DFT results

## amorphous HfO2 with 6.7 OH groups/nm², C atom (bonded to H and 2 C; one of 5 alike) of intact adsorbed aniline, surface concentration Γ = 0.84 nm⁻²
r2SCAN on r2SCAN+rVV10 geometries results
remark: one small patch, and a learned potential made the glass
ground-state QTAIM charge of C: -0.06 e
Bader atomic charge q(C) in the core-hole final state, hole charge counted: -1.24 e
adsorbate Bader electron gain in the core-hole state (overstates charge transfer): 0.12
max–min spread in initial-state C 1s chemical shifts among like atoms: 0.19 eV

## Ru [P63/mmc], interstitial C, 96-site supercell
r2SCAN meta-GGA results
q_Bader(C): -0.84 e
minimum C-Ru distance: 2.00 Å
coordination number of C: 6
relaxation volume: 8.0 Å^3
minimum eigenvalue of the force-dipole tensor: 16.3 eV
intermediate principal component of the force-dipole tensor: 16.3 eV

## (101) surface of α-cristobalite SiO2 with a single-silanol density of 4.9 nm⁻², C atom (in C7H12HfNO; bonded to 3 H and N; one of 2 alike) of the adsorbed product of the step O-Hf(C5H5)(NMe2)2* + H2O → O-Hf(C5H5)(NMe2)(OH)* + HNMe2 (earlier: HfCp(NMe2)3 binds at O-H and loses NMe2 as HNMe2), surface concentration Γ = 0.61 nm⁻²
r2SCAN on r2SCAN+rVV10 geometries results
remark: the product may have lower forms
ground-state QTAIM charge of C: 0.35 e
Bader atomic charge q(C) in the core-hole final state, hole charge counted: -0.76 e
adsorbate Bader electron gain in the core-hole state (overstates charge transfer): 0.08
max–min spread in initial-state C 1s chemical shifts among like atoms: 0.14 eV

## clean Mo(110) surface, C atom (bonded to 3 H and Al, and to Mo of the surface) of intact adsorbed AlMe2(OiPr), surface concentration Γ = 0.89 nm⁻²
r2SCAN on r2SCAN+rVV10 geometries results
remark: at best metastable, as a reacted form is lower
ground-state QTAIM charge of C: -0.73 e
Bader atomic charge q(C) in the core-hole final state, hole charge counted: -1.38 e
adsorbate Bader electron gain in the core-hole state (overstates charge transfer): 0.62

## bare Si(100) in the p(2×2) buckled-dimer reconstruction, C atom (bonded to 2 C and N) of intact adsorbed aniline, surface concentration Γ = 0.85 nm⁻²
r2SCAN on r2SCAN+rVV10 geometries results
remark: less sure, as electrons probably drifted into a level that the hole pulls down
Bader atomic charge q(C) in the core-hole final state, hole charge counted: -0.86 e
adsorbate Bader electron gain in the core-hole state (overstates charge transfer): 0.41